Calculated properties

When an In atom (bonded to 5 O; 3.71 Å from the defect) at interstitial H (charge -1; as a hydroxyl; nearest metals In at 2.8 Å, In at 2.9 Å, Ga at 2.9 Å, In at 3.0 Å and In at 3.1 Å) in amorphous indium gallium oxide with an atomic In:Ga ratio of 2:1 is calculated with r²SCAN (remark: such values missed their lab check, which had only other elements; a learned potential made the glass; metals trap two of the electrons, and in HSE06 such forms are almost never as stable as charge +1; includes a lasting rearrangement of the glass), the quadrupole coupling C_Q of ¹¹⁵In is 187 MHz and the field-gradient asymmetry η is 0.68. We ran HSE06 on r2SCAN geometries on an In atom (with a share of the trapped electrons; neighbours O at 2.12, 2.15, 2.28 and 2.56 Å; nearest metal In at 2.97 Å; 4.5 Å from the defect) at interstitial H (charge -1; as a hydroxyl; nearest metals Zn at 2.5 Å, Zn at 2.6 Å, In at 2.7 Å, In at 2.8 Å and In at 2.9 Å) in amorphous In-Zn oxide (In:Zn = 2:1) (remark: such values missed their lab check, which had only other elements; a learned potential made the glass; metals trap two of the electrons, and in HSE06 such forms are almost never as stable as charge +1; includes a lasting rearrangement of the glass) and found that its quadrupole coupling C_Q of ¹¹⁵In is 203 MHz and its field-gradient asymmetry η is 0.27.